DFT results

According to the study of a defect (r2SCAN, against HSE06's band edges), Ni replacing Cu in rhombohedral LiCu3HfTeS3 [#160] has a ΔH_f of the defect at E_F = E_VBM + E_g/2 in its most favorable growth limit of 0.73 eV.
At the the study of a defect (r2SCAN, against HSE06's band edges) level, a H interstitial defect in hexagonal Sr3SnO [#194] shows a ΔH_f of the defect at E_F = E_VBM + E_g/2 in its most favorable growth limit of 0.69 eV.
At the the study of a defect (r2SCAN+rVV10, against HSE06's band edges, with one trapped carrier's self-interaction removed) level, Rb on Sr's site in Sr3Se2Br2 [R-3m] shows a ΔH_f of the defect at E_F = E_VBM + E_g/2 in its most favorable growth limit of 0.67 eV.
At the the study of a defect (r2SCAN, against HSE06's band edges) level, a H interstitial defect in orthorhombic B4AsP3 [#31] shows a ΔH_f of the defect at E_F = E_VBM + E_g/2 in its most favorable growth limit of 3.07 eV.
At the the study of a defect (r2SCAN+rVV10, against HSE06's band edges) level, a H interstitial defect in rhombohedral Cd4TeS3 [#160] shows a ΔH_f of the defect at E_F = E_VBM + E_g/2 in its most favorable growth limit of 1.69 eV.
At the the study of a defect (r2SCAN+rVV10, against HSE06's band edges, with one trapped carrier's self-interaction removed) level, Ge replacing As in orthorhombic Al7As5Se3 [#26] shows a ΔH_f of the defect at E_F = E_VBM + E_g/2 in its most favorable growth limit of 0.65 eV.
According to the study of a defect (r2SCAN, against HSE06's band edges), an Au interstitial defect in triclinic HfZrO4 [#2] has a ΔH_f of the defect at E_F = E_VBM + E_g/2 in its most favorable growth limit of 5.46 eV and an interstitial incorporation energy of gold from its elemental phase, with the Fermi level at the centre of the band gap of 5.46 eV.
At the the study of a defect (r2SCAN+rVV10, against HSE06's band edges, with one trapped carrier's self-interaction removed) level, N replacing O in rhombohedral TiGeO3 [#148] shows a ΔH_f of the defect at E_F = E_VBM + E_g/2 in its most favorable growth limit of 1.48 eV.
According to the study of a defect (r2SCAN, against HSE06's band edges), P on S's site in MgBe2S3 [Cmc21] has a ΔH_f of the defect at E_F = E_VBM + E_g/2 in its most favorable growth limit of 0.79 eV.
According to the study of a defect (r2SCAN+rVV10, against HSE06's band edges), a H interstitial defect in orthorhombic AgHgSI [#19] has a ΔH_f of the defect at E_F = E_VBM + E_g/2 in its most favorable growth limit of 1.76 eV and a formation energy of H_i⁺ at the VBM of 0.55 eV.
At the the study of a defect (r2SCAN+rVV10, against HSE06's band edges) level, Sb replacing Te in orthorhombic CuTe2O4I [#29] shows a ΔH_f of the defect at E_F = E_VBM + E_g/2 in its most favorable growth limit of 0.30 eV.
At the the study of a defect (r2SCAN, against HSE06's band edges) level, Mn on Fe's site in FeSi16C15 [Cm] shows a ΔH_f of the defect at E_F = E_VBM + E_g/2 in its most favorable growth limit of 0.31 eV.